Computed values

zinc-blende gallium phosphide, Si-vacancy pair (Si_Ga–v_Ga), charge +1, spin 3/2, about Cs symmetry, nucleus: Si with 4 P at 2.26 to 2.29 Å, part of the defect, 5.97 Å from the atom with the most spin / r²SCAN on HSE06 geometries (remark: the ground state is unsure; the isotropic part lacks core polarization) / isotropic ²⁹Si hyperfine coupling a: -1.25 MHz / axial ²⁹Si hyperfine coupling b (A∥ = a + 2b): -0.44 MHz
diamond cubic silicon, In-Cr pair (In_Si–Cr_i), charge 0, spin 5/2, about C3v symmetry, nucleus: Si with 4 Si at 2.35 to 2.42 Å and 1 Cr at 2.74 Å, 2.74 Å from the atom with the most spin, mean of 3 alike / PBEsol on HSE06 geometries (remark: the isotropic part lacks core polarization) / isotropic ²⁹Si hyperfine coupling a: 2.79 MHz / axial ²⁹Si hyperfine coupling b (A∥ = a + 2b): -1.59 MHz
beta-silicon nitride, Si-Ti pair (Si_N–Ti_Si), charge 0, spin 1/2, on the N site with 3 Si at a mean 1.73 Å, about Cs symmetry, nucleus: Si with 3 N at 1.73 to 1.82 Å and 1 Ti at 2.32 Å, 2.32 Å from the atom with the most spin / DD-PBE0 on HSE06 geometries (remark: the isotropic part lacks core polarization) / isotropic ²⁹Si hyperfine coupling a: 68.6 MHz / axial ²⁹Si hyperfine coupling b (A∥ = a + 2b): 2.83 MHz
4H-silicon carbide [P63mc], Ti-C pair (Ti_Si–C_i), 4H polytype, charge +1, spin 1/2, on the quasi-cubic site of Si, about Cs symmetry, nucleus: Si with 4 C at 1.84 to 1.89 Å, 3.26 Å from the atom with the most spin, mean of 2 alike / HSE06 (remark: this charge is never the stable one; the isotropic part lacks core polarization) / isotropic ²⁹Si hyperfine coupling a: -8.40 MHz / axial ²⁹Si hyperfine coupling b (A∥ = a + 2b): -0.73 MHz